{"compound": "Y3SbS", "space_group": "#63", "method": "r2SCAN+rVV10", "field gradient's asymmetry (Sb)": 0.29, "field gradient Vzz (S) [×10²¹ V/m²]": -2.45, "field gradient's asymmetry (S)": 0.82}
{"compound": "Ni6GaGe", "space_group": "#123", "method": "r2SCAN + SOC", "magnetic anisotropy constant [MJ/m³]": 0.018, "magnetic anisotropy energy [meV per magnetic atom]": 0.0016}
{"compound": "Sm7Rh3", "space_group": "#186", "method": "DFT (r2SCAN)", "energy above hull [meV/atom]": 3}
{"compound": "Sc4AuC2", "space_group": "#63", "system": "Mössbauer signal from 197Au nuclei", "method": "DFT (r2SCAN)", "quadrupole splitting (Au) [mm/s]": -1.06, "field gradient Vzz (Au) [×10²¹ V/m²]": -9.02, "field gradient's asymmetry (Au)": 0.83}
{"compound": "Ni2IrZn8", "space_group": "Cmmm", "system": "193Ir Mössbauer spectrum", "method": "DFT (r2SCAN)", "quadrupole splitting (Ir) [mm/s]": 2.79, "field gradient Vzz (Ir) [×10²¹ V/m²]": 16.3, "field gradient's asymmetry (Ir)": 0.85}
{"compound": "Ba2GaSnAs", "space_group": "#11", "method": "HSE06 + SOC", "undoped Seebeck coefficient (third, 300 K) [μV/K]": -27}
{"compound": "a-Al2O3 on a Ga2AsSb substrate", "method": "DFT (r2SCAN)", "remark": "a learned potential made the glass; this method failed its lab check", "insulator density [g/cm³]": 3.015, "insulator's optical permittivity": 2.713}
{"compound": "BaNi(SO4)2", "space_group": "#12", "system": "at 300 K", "method": "r2SCAN+U", "lattice thermal conductivity (a) [W/(m K)]": 1.6, "lattice thermal conductivity (b) [W/(m K)]": 2.4, "lattice thermal conductivity (c) [W/(m K)]": 1.6}
{"compound": "Na2Mg2FeH8", "space_group": "#55", "system": "at 300 K", "method": "DFT (r2SCAN)", "four phonon percent of heat carrying phonons scattering": 16}
{"compound": "Nd4Cu2O7", "space_group": "C2/m", "system": "holes", "method": "hybrid DFT (HSE06)", "Seebeck coefficient at 600 K (doping 1e+18 per cm³) [μV/K]": 768, "Seebeck coefficient at 600 K (doping 1e+19 per cm³) [μV/K]": 570, "Seebeck coefficient at 600 K (doping 1e+20 per cm³) [μV/K]": 371, "Seebeck coefficient at 600 K (doping 1e+21 per cm³) [μV/K]": 166}
{"compound": "BaIr2Zn2", "space_group": "#139", "method": "DFT (r2SCAN)", "field gradient Vzz (Ir) [×10²¹ V/m²]": 8.58, "field gradient's asymmetry (Ir)": 0.00}
{"compound": "InAsTe3", "space_group": "#11", "system": "hole-type charge carriers", "method": "HSE06 + SOC", "Seebeck coefficient at 300 K (doping 1e+18 per cm³) [μV/K]": 10}